Computed values

crystal	space group	functional	result
NbRu5Ga4	P4/mmm	DFT (r2SCAN)	mean Nb Bader volume 11.9 Å3; mean Ru Bader volume 16.7 Å3; mean Ga Bader volume 11.2 Å3
LaPd3Ge2	C2/m	DFT (r2SCAN)	mean La Bader volume 21.2 Å3; mean Pd Bader volume 18.8 Å3; mean Ge Bader volume 16.8 Å3
Rb2Cu3ZnF12	R-3m	DFT (r2SCAN)	mean Rb Bader volume 29.5 Å3; mean Cu Bader volume 7.3 Å3; mean Zn Bader volume 8.3 Å3; mean F Bader volume 14.2 Å3
RuNb3S6	P6_322	DFT (r2SCAN)	mean Ru Bader volume 13.9 Å3; mean Nb Bader volume 13.1 Å3; mean S Bader volume 20.0 Å3
BaCu4VO(PO4)4	P42_12	r2SCAN+U	mean Ba Bader volume 24.1 Å3; mean Cu Bader volume 10.9 Å3; mean V Bader volume 8.0 Å3; mean P Bader volume 2.7 Å3; mean O Bader volume 14.2 Å3
SrRhAl4Si2	P4/mmm	DFT (r2SCAN)	mean Sr Bader volume 17.8 Å3; mean Rh Bader volume 37.1 Å3; mean Al Bader volume 8.4 Å3; mean Si Bader volume 29.2 Å3
Mg2CoIr5B2	P4/mbm	DFT (r2SCAN)	mean Mg Bader volume 5.0 Å3; mean Co Bader volume 9.9 Å3; mean Ir Bader volume 19.1 Å3; mean B Bader volume 6.2 Å3
ScMnSi	P4/nmm	DFT (r2SCAN)	mean Sc Bader volume 11.9 Å3; mean Mn Bader volume 13.3 Å3; mean Si Bader volume 24.9 Å3
LaNiAg	Cmcm	DFT (r2SCAN)	mean La Bader volume 21.9 Å3; mean Ni Bader volume 17.9 Å3; mean Ag Bader volume 24.0 Å3
Zr3TiZn8	R3m	DFT (r2SCAN)	mean Zr Bader volume 16.7 Å3; mean Ti Bader volume 13.8 Å3; mean Zn Bader volume 16.2 Å3
Mg3Pd2Sn	P4/mmm	DFT (r2SCAN)	mean Mg Bader volume 6.2 Å3; mean Pd Bader volume 28.4 Å3; mean Sn Bader volume 34.2 Å3
Ba2AgAu4Sn3	P-4m2	DFT (r2SCAN)	mean Ba Bader volume 27.0 Å3; mean Ag Bader volume 21.6 Å3; mean Au Bader volume 27.6 Å3; mean Sn Bader volume 24.0 Å3
Mg14ZnSn	Amm2	DFT (r2SCAN)	mean Mg Bader volume 14.9 Å3; mean Zn Bader volume 35.7 Å3; mean Sn Bader volume 49.3 Å3
Bi3TeBr7	P3m1	r2SCAN+rVV10	mean Bi Bader volume 23.2 Å3; mean Te Bader volume 42.1 Å3; mean Br Bader volume 39.0 Å3
Zr3Pd4Bi4	Pm	DFT (r2SCAN)	mean Zr Bader volume 15.9 Å3; mean Pd Bader volume 21.2 Å3; mean Bi Bader volume 29.3 Å3
C28H30O2S2	P-1	r2SCAN+rVV10	mean C Bader volume 9.2 Å3; mean H Bader volume 7.2 Å3; mean O Bader volume 17.3 Å3; mean S Bader volume 25.9 Å3
La2Ir3AuSb4	P-4m2	DFT (r2SCAN)	mean La Bader volume 22.5 Å3; mean Ir Bader volume 24.3 Å3; mean Au Bader volume 22.9 Å3; mean Sb Bader volume 21.2 Å3
SrPdVO5	P-1	DFT (r2SCAN)	mean Sr Bader volume 16.4 Å3; mean Pd Bader volume 13.7 Å3; mean V Bader volume 7.5 Å3; mean O Bader volume 14.1 Å3
Ca3La2N4	C2/m	DFT (r2SCAN)	mean Ca Bader volume 13.4 Å3; mean La Bader volume 26.0 Å3; mean N Bader volume 19.5 Å3
VMn3Ir12	P4/mmm	DFT (r2SCAN)	mean V Bader volume 8.3 Å3; mean Mn Bader volume 9.0 Å3; mean Ir Bader volume 15.6 Å3
VF5	Pnma	r2SCAN+rVV10	mean V Bader volume 5.9 Å3; mean F Bader volume 14.3 Å3
HfTiAu	P4/nmm	DFT (r2SCAN)	mean Hf Bader volume 18.4 Å3; mean Ti Bader volume 14.9 Å3; mean Au Bader volume 22.8 Å3
MnCo	Imma	DFT (r2SCAN)	mean Mn Bader volume 11.8 Å3; mean Co Bader volume 13.0 Å3
Na6HgF8	Fm-3m	DFT (r2SCAN)	mean Na Bader volume 8.1 Å3; mean Hg Bader volume 17.5 Å3; mean F Bader volume 17.0 Å3
Sr3OTe2	C2/c	r2SCAN+rVV10	mean Sr Bader volume 20.3 Å3; mean O Bader volume 19.2 Å3; mean Te Bader volume 54.5 Å3
Zr2Co5ZnB2	P4/mbm	DFT (r2SCAN)	mean Zr Bader volume 12.1 Å3; mean Co Bader volume 12.2 Å3; mean Zn Bader volume 12.8 Å3; mean B Bader volume 8.4 Å3
Ag2Au2Ga	Cmcm	DFT (r2SCAN)	mean Ag Bader volume 16.5 Å3; mean Au Bader volume 21.2 Å3; mean Ga Bader volume 13.6 Å3
C12H8Cl2FeN4	P2_1/c	r2SCAN+rVV10	mean Fe Bader volume 10.0 Å3; mean C Bader volume 10.2 Å3; mean N Bader volume 17.5 Å3; mean H Bader volume 5.9 Å3; mean Cl Bader volume 28.4 Å3
4Hc-TaSe2	-	r2SCAN+rVV10	mean Ta Bader volume 13.9 Å3; mean Se Bader volume 26.5 Å3
Ti4Nb2C3Sb3	C2/c	DFT (r2SCAN)	mean Ti Bader volume 9.6 Å3; mean Nb Bader volume 13.6 Å3; mean C Bader volume 13.5 Å3; mean Sb Bader volume 25.7 Å3
Ba2Ag3Zn4Al	P-4m2	DFT (r2SCAN)	mean Ba Bader volume 27.1 Å3; mean Ag Bader volume 25.3 Å3; mean Zn Bader volume 20.5 Å3; mean Al Bader volume 19.2 Å3
Zr2RhGa	P2_1/m	DFT (r2SCAN)	mean Zr Bader volume 15.1 Å3; mean Rh Bader volume 24.4 Å3; mean Ga Bader volume 21.1 Å3